[r²SCAN+rVV10] ZrO2 (polar orthorhombic, No. 29) doped with Lu and Ta on 12.5% and 12.5% of the cation sites respectively, σ = 0, Zr24Lu4Ta4O64 SQS (one configuration), homogeneous P reversal through Pbcm, O anions traversing the metal planes: volume per cation at the transition state = 33.10 Å3, calculated VBM–CBM gap (at the transition state) = 4.0 eV
[r²SCAN+rVV10] unsupported 8-cation-layer (101) slab cleaved from ferroelectric o-HfO2 (Pca21), bulk P ∥ c, 1×2 cell, 1 × [F⁻(ads) on the +P face, substitutional F_O on the −P face] per 73 Å² cell (remark: not checked against measurements): Δd_7,8/d_bulk (cation layers counted from the positive-polarization face) = -10.9 %
[optB88-vdW//r²SCAN+rVV10] non-crystalline Si3N4 with 4.3 surface NH2 and 4.3 surface NH per square nanometer, MoO2Cl2 adsorbed on a full inhibitor layer of 1,2-ethanedithiol (bound by ethanedithiol + NH2* → C2H5S2* + NH3; 3.4 per nm²), 1.16 nm² supercell (remark: not checked against measurements; one patch of a glass that a learned potential made; the reference layer relaxed to a lower form; the slab has a lower form): E_ads of the molecule (negative = bound) = -0.70 eV
[transition-state theory on rev-vdW-DF2//r²SCAN+rVV10] bare W(110), tetrakis(dimethylamido)hafnium adsorbed on a full inhibitor layer of trichloro(propyl)silane (bound by Si(nPr)Cl3 → SiC3H7* + 3 Cl*; 1.3 per nm²), less one molecule per cell,, 1.48 nm² cell (remark: not checked against measurements; the inhibitors move aside, over an unknown barrier; with estimated vibrations): Arrhenius desorption activation energy of the intact molecule at 250 °C = 3.37 eV, base-10 logarithm of the rate constant for desorption of the intact molecule in s⁻¹ at 150 °C = -16.5, base-10 logarithm of the rate constant for desorption of the intact molecule in s⁻¹ at 250 °C = -8.8, base-10 logarithm of the rate constant for desorption of the intact molecule in s⁻¹ at 350 °C = -3.6
[HSE06 on r²SCAN geometries] amorphous form of InGaZnO4, O atom (bonded to 1 In and 3 Zn; 3.80 Å from the defect) at interstitial H (charge -1; as a hydroxyl; nearest metals Zn at 2.4 Å, Ga at 2.4 Å, Zn at 2.7 Å, In at 3.1 Å and In at 3.3 Å) (remark: such values missed their lab check; a learned potential made the glass; metals trap two of the electrons, and in HSE06 such forms are almost never as stable as charge +1; includes a lasting rearrangement of the glass): nuclear quadrupole coupling constant C_Q of ¹⁷O = 3.09 MHz
[transition-state theory on optB88-vdW//r²SCAN+rVV10] amorphous TiO2 with 4.1 OH per nm², bis(ethylcyclopentadienyl)ruthenium adsorbed on a full inhibitor layer of 3-hexyne (bound by hexyne + H* → C6H11*; 2.7 per nm²), 1.46 nm² cell (remark: not checked against measurements; one patch of a glass that a learned potential made; with estimated vibrations): Arrhenius desorption activation energy of the intact molecule at 250 °C = 0.80 eV, base-10 logarithm of the rate constant for desorption of the intact molecule in s⁻¹ at 150 °C = 8.7, base-10 logarithm of the rate constant for desorption of the intact molecule in s⁻¹ at 250 °C = 10.5, base-10 logarithm of the rate constant for desorption of the intact molecule in s⁻¹ at 350 °C = 11.8
[r²SCAN+rVV10] SiH3(NMe2) adsorbed on dried amorphous SiO2, with strained, exposed Si and 1.4 free OH per nm², molecular adsorption, coverage 0.69 nm⁻² (remark: one small patch, and a learned potential made the glass; the surface is metastable, as it has a lower form; at best metastable, as a reacted form is lower in r2SCAN+rVV10): shortest N_ads–Si_surf bond distance = 1.90 Å, largest change in Si-N bond length on adsorption = 0.121 Å, largest change in C-N bond length on adsorption = 0.051 Å, largest change in Si-H bond length on adsorption = -0.014 Å
[PW6B95-D3(BJ)//ωB97X-D3(BJ)] the gas-phase addition VOCl3 + CH3OH → V(CH3O)(OH)Cl3 (remark: not checked against measurements): ΔH_rxn at 298 K = 39.3 kJ/mol
[hybrid DFT (HSE06)] c-Si, Ge_Si-Zn_Si pair, spin-3/2 defect with charge +1 in a roughly C_3v configuration (remark: the ground state is unsure; probably depends on the cell's size; sensitive to the k-mesh): summed spin population Σρ(Ge) = 0.26 electrons, summed spin population Σρ(Si) = 2.39 electrons, summed spin population Σρ(Zn) = 0.35 electrons
[r²SCAN+rVV10] shorted metal/Ga0.67Sc0.33N/metal structure ((0001)-oriented wurtzite film, Ti(0001) electrodes), 8 cation planes thick, ordered alloy with zigzag chains of the rarer cation, hcp Ti strained to fit the film, single domain, at the interface that the polarization points toward (remark: not checked against measurements; an electrode reconstructed; an interface reacted; the film reconstructed here): areal density of N(film)–Ti(electrode) contacts = 35.2 per nm², minimum N(film)–Ti(electrode) interatomic distance d_min = 1.97 Å, mean interfacial bond length between film N and electrode Ti = 2.03 Å, areal density of Ga(film)–Ti(electrode) contacts = 49.3 per nm², minimum Ga(film)–Ti(electrode) interatomic distance d_min = 2.59 Å, mean interfacial bond length between film Ga and electrode Ti = 2.92 Å
[harmonic transition-state theory on optB88-vdW//rev-vdW-DF2] the reaction Co(EtCp)* + H* → Co* + EtCpH* on Al/Co-terminated CoAl(110), EtCpH: 1-ethylcyclopentadiene (remark: the same calculation in rev-vdW-DF2 missed its lab check on barriers; the program warned about an electronic state; the saddle is only one stage's, and another may be higher; DFT didn't follow the whole path): log10 of the backward rate constant in site⁻¹ s⁻¹ at 300 °C and unit coverages = 4.0
[DFT (r2SCAN)] regular Ga-O bond near the interface of Al2O3 on Ga-terminated GaAs(001), 0.6 Å into the amorphous Al2O3 from interface 1, the upper cation-terminated (001) face of GaAs against Al2O3, total charge 0, reaction: Ga-O + H2 → Ga-H + H-O (remark: one path at one site in one model; only H's modes are counted; not checked against measurements): zero-point energy contribution to the forward reaction barrier for hydrogen (¹H) = 0.004 eV, ΔE_ZPE‡ (forward, D) = 0.003 eV, zero-point energy correction to the reverse barrier for hydrogen = -0.102 eV, change in reverse barrier height due to zero-point energy, D case = -0.072 eV, reaction ZPE change, products minus reactants, with ¹H = 0.107 eV, zero-point vibrational energy (ZPVE) correction to the energy of reaction, deuterium case = 0.075 eV
[r²SCAN+rVV10] polar orthorhombic Hf0.5Zr0.5O2 with Ge substituting for 6.25% of the cations, (001) film, +2% epitaxial strain, one Hf15Zr15Ge2O64 SQS supercell: mean Bader charge on Ge atoms = 2.51 e, mean Bader charge on Hf atoms = 2.73 e, mean Bader charge on Zr atoms = 2.69 e, mean Bader charge on O atoms = -1.35 e
[HSE06 on r²SCAN+rVV10 geometries] a free-standing (001) film of 6 cation layers cut from monoclinic (P21/c) ZrO2, with 2 NH3 taken up on each face per 27 Å² cell (remark: not checked against measurements; sensitive to the arrangement of H; the k-mesh can miss a band edge): ionisation energy (mean of both faces) = 5.09 eV
[DFT-PBEsol] rutile TiO2 with 4 Ta for Ti and 1 Ti vacancy in 12 formula units, lowest arrangement found, stress-free, space group P1, the ideal rutile cell's axes a ≤ b, single domain at 0 K and fixed strain (remark: the same calculation in r2SCAN+rVV10 missed its lab check; the rutile cell can't hold a distortion that may lower it; a very soft mode makes the permittivity uncertain along one axis; functionals disagree on whether it's polar; the cell is polar, so this may be a frozen ferroelectric's response; undoped rutile TiO2 comes out much too soft): lowest principal value of the static dielectric constant κ = 105, second-largest principal static dielectric constant = 293, static relative permittivity ε_r (maximum principal value) = 730
[PBE0-D3(BJ)//ωB97X-D3(BJ)] gaseous As(tBu)Cl2, name: (tert-butyl)dichloroarsine (remark: not checked against measurements): AIE = 8.62 eV, adiabatic electron affinity E_ea = 1.27 eV, VDE (anion) = 2.96 eV
[ωB97X-D3(BJ)] gaseous VCl3(OEt), name: trichloro(ethoxo)vanadium: zero-point energy E_ZP = 2.049 eV
[rev-vdW-DF2] Co(CH3CH(CH2)NC(CH3)NCH(CH3)CH3)* on Co(0001): longest C-N bond length in the adsorbate = 1.51 Å, intra-adsorbate Co–N bond length = 1.93 Å
[r²SCAN+rVV10//rev-vdW-DF2] reaction C6H6* → cyclo[CCHCHCHCHCH]* + H* on Si-terminated C49-TiSi2(021) (axes a < c < b) (remark: the same calculation in rev-vdW-DF2 missed its lab check): E_TS − E_IS, with the adsorbed reactant as initial state = 1.12 eV, TS energy vs. gas-phase reactant = 0.61 eV
[HSE06 ΔSCF] atomistic model 2 of SiO2 on the (110) surface of silicon, Si atom (bonded to 4 O at 1.59 to 1.84 Å; 0.0 Å from the defect's centre; 3.3 Å into the amorphous SiO2 from the interface) at a Si dangling bond (backed by three O) (charge +1; 3.2 Å into the amorphous SiO2 from the interface) in a stack (remark: atoms' shifts narrowly missed their lab check; one small model of the interface; the frozen core made Si's shifts 12% too large in test molecules): Si 2p BE shift vs. the same atom without the defect = 2.29 eV
[DFT (r2SCAN)] In-Ga-Zn oxide (amorphous, 2:3:1 metal atomic ratio), O atom (bonded to 1 In, 1 Ga and 1 Zn; to 2 In, 1 Ga and 1 Zn without the defect; 2.98 Å from the defect) at an O vacancy (charge 0; the missing O was bonded to 1 In, 1 Ga and 1 Zn; nearest metals Ga at 1.4 Å, Zn at 2.0 Å, In at 2.0 Å, In at 3.3 Å and Zn at 3.4 Å) (remark: such values missed their lab check; a learned potential made the glass): nuclear quadrupole coupling constant C_Q of ¹⁷O = 4.77 MHz, EFG tensor asymmetry = 0.50
[ωB97M-V//PBE0-D3(BJ)] gas-phase reaction InMe2(NEt2) → InHMe2 + EtN=CHMe (remark: not checked against measurements): enthalpy of reaction at 298 K = 87.6 kJ/mol, Gibbs energy change on reaction at 298 K and 1 bar = 34 kJ/mol, Gibbs energy change on reaction at 500 K and 1 bar = -6 kJ/mol, Gibbs energy change on reaction at 700 K and 1 bar = -46 kJ/mol
[DFT (r2SCAN)] In-Ga-Zn oxide (amorphous, 1:2:1 metal atomic ratio), 11 O atoms (those within 4 Å of the defect) at interstitial H (charge -1; as H on metal; nearest metals Zn at 1.7 Å, In at 2.0 Å, In at 2.6 Å, Zn at 3.0 Å and Ga at 3.1 Å) (remark: not checked against measurements; a learned potential made the glass; usually not the lowest form at this charge; without the cell's charged background, about 0.2 eV higher per unit of positive charge): mean initial-state ΔE_B(O 1s) relative to the same atoms with no defect = -0.14 eV
[transition-state theory on CCSD(T)//PBE0-D3(BJ)] gas-phase reaction SiF3(NHEt) → SiHF3 + HN=CHMe (remark: not checked against measurements): log10 of the high-pressure-limit unimolecular rate constant k∞ in s⁻¹ at 200 °C = -22.4, log10 of the high-pressure-limit unimolecular rate constant k∞ in s⁻¹ at 300 °C = -16.2, log10 of the high-pressure-limit unimolecular rate constant k∞ in s⁻¹ at 400 °C = -11.8
[r²SCAN+rVV10 with spin–orbit coupling] N on Se's site in free-standing monolayer 2H-WSe2 (remark: such values missed their lab check): acceptor ionization energy (0/-1) = 0.47 eV, E_CBM - E(0/-1) = 0.94 eV, (0/-1) charge transition level relative to the vacuum level = -4.62 eV
[PBE0-D3(BJ)//ωB97X-D3(BJ)] splitting of a free SiCl(NH2) molecule into neutral Si(NH2) and Cl fragments (remark: not checked against measurements): 0 K bond dissociation energy = 4.45 eV
[scalar-relativistic ωB97M-V] single gas-phase pair of neutral Kr and Ir atoms, most stable electronic state found, E = 0 for the dissociated atoms (remark: not checked against measurements): potential energy of interaction with the atoms 0.35 Å apart = 9437.7 eV, potential energy of interaction with the atoms 0.4 Å apart = 6491.8 eV, potential energy of interaction with the atoms 0.45 Å apart = 4577.9 eV, potential energy of interaction with the atoms 0.5 Å apart = 3256.9 eV, potential energy of interaction with the atoms 0.6 Å apart = 1716.0 eV, potential energy of interaction with the atoms 0.7 Å apart = 980.1 eV
[PBE0-D3(BJ)//ωB97X-D3(BJ)] gas-phase dissociative ionization e⁻ + HNMe2 → NHMe + CH3⁺ + 2 e⁻, parent molecule: dimethylamine: thermochemical onset at 0 K = 13.32 eV
[PBE0-D3(BJ)//ωB97X-D3(BJ)] dissociative electron attachment to gas-phase ReO2F3 yielding O⁻ and ReOF3 (remark: not checked against measurements): thermochemical onset at 0 K = 4.21 eV
[optB88-vdW//rev-vdW-DF2] Si-terminated HfSi(210) (lattice constants b < c < a) with adsorbed SiCl3I (remark: the same calculation in rev-vdW-DF2 missed its lab check; an adsorbate has partly split): adsorption energy, with more negative values meaning stronger binding = -2.25 eV, formation energy (gas-phase reference states: HCl, SiH4, HI, H2) = -5.34 eV
[DFT (r2SCAN)] amorphous In-Ga-Zn oxide (In:Ga:Zn = 4:1:1), In atom (neighbours O at 2.05, 2.15, 2.17 and 2.30 Å; H at 1.86 Å; nearest metal Zn at 3.42 Å; 1.86 Å from the defect) at an O vacancy holding one H (charge +1; as H on metal; the missing O was bonded to 2 In and 1 Ga; nearest metals In at 2.0 Å, In at 2.2 Å, Ga at 2.9 Å, In at 3.3 Å and In at 3.9 Å) (remark: not checked against measurements; a learned potential made the glass; includes a lasting rearrangement of the glass; without the cell's charged background, about 0.2 eV higher per unit of positive charge; with the core hole its sign may differ): In 1s BE shift (initial state only) vs. mean In BE of the defect-free film = 0.15 eV, initial-state ΔBE(In 1s) vs. the same atom without the defect = 0.32 eV
[rev-vdW-DF2] CdCl2-type NiI2 (R-3m) (remark: open d shells are described poorly without a U): top of the phonon spectrum, neglecting LO/TO splitting = 166 1/cm, zero-point energy = 0.020 eV atom⁻¹, molar vibrational entropy at 298 K (per mole of formula units) = 132.7 J/(mol K)